DFT results

Mg6Ga2N in Fm-3m by MS-PBEl -> theoretical band gap Eg 0.00 eV
orthorhombic Au2Cu in Pnma, (001) slab, 8.3 Å film by optPBE-vdW (remark: doubtful: it includes the strain energy of another functional's geometry) -> specific surface energy 1.17 J/m^2
orthorhombic BeZnS2 in Pna21, (100) slab, 9.3 Å film by r2SCAN+D3(BJ) -> electron affinity χ 2.69 eV
monoclinic Hf2PtSe3Te3 in Cm, nanosheet, 1 layer by HSE06+D3 (remark: doubtful: the cells may differ in a second way, such as a distortion that only some of them made, so their differences needn't come from the stated change) -> VBM depth below vacuum 5.15 eV
orthorhombic SrCaSe3S in Aem2 by r²SCAN -> bulk modulus K 50 GPa
monoclinic KH3Cu2S2O10 in C2/m, neutral Cu interstitial, 36-atom cell, from the pure elements by AM05 (remark: doubtful: it includes the strain energy of another functional's geometry) -> defect formation energy 1.08 eV
orthorhombic TiRu6Si5 in Cmmm, (010) slab, 12.4 Å film by PET-OMat-S (machine-learned potential) -> specific surface energy 1.58 J/m^2
monoclinic NbWS3Te in Pm, neutral Nb-on-W antisite defect, 36-atom cell by rVV10 -> electronic DOS in a window of about ±0.4 eV centered on the Fermi energy 0.567 states/eV per atom
tetragonal CoPdNi2 in I-4m2, (100) slab, 5.4 Å film by HSE06 (remark: doubtful: the cells may be in different spin or electronic states, so their differences needn't come from the stated change) -> electronic DOS in a window of about ±0.2 eV centered on the Fermi energy 0.220 states/eV per atom, DOS spin polarization near EF -4.84 %, largest atomic spin magnetic moment 2.414 μB
Ta3Bi2S6 in P63/mcm, Mo substituting for Bi, 1 in 8 by GGA-PBEsol (remark: doubtful: two programs disagree under PBEsol) -> electronic DOS in a window of about ±0.4 eV centered on the Fermi energy 0.379 states/eV per atom, M_tot per cell 2.815 μB, largest atomic spin magnetic moment 2.451 μB
Cu2SnS2Se in Cmc21, (110) surface, 5.8 Å film by r²SCAN -> specific surface energy 0.43 J/m^2
BaCaSn2O6 in Pmn21, neutral O vacancy (site 1 of 4), 40-atom cell, from the pure elements by AM05 (remark: doubtful: it includes the strain energy of another functional's geometry) -> defect formation energy 3.66 eV
hexagonal ZrNi6Si4 in P-6m2, Sn incorporated on the Si sublattice (6-fold site), 1 in 12 by HISS -> electronic DOS in a window of about ±0.4 eV centered on the Fermi energy 0.339 states/eV per atom
HfTiPt2Se8 in P2/m, neutral Se vacancy (site 2 of 4), 24-atom cell, from the pure elements by MS-B86bl (remark: doubtful: it includes the strain energy of another functional's geometry) -> defect formation energy 1.75 eV
orthorhombic Zn4S3Se in Pmc21, Ga incorporated on the Zn sublattice (site 2 of 4), 1 in 16 by HSE06 (remark: doubtful) -> M_tot per cell 0.500 μB, largest atomic spin magnetic moment 0.146 μB
monoclinic Cu5Ge in C2/m, neutral Cu monovacancy (site 1 of 3), 36-atom cell, Cu-rich by PET-OMat-S (machine-learned potential) -> defect formation energy 0.69 eV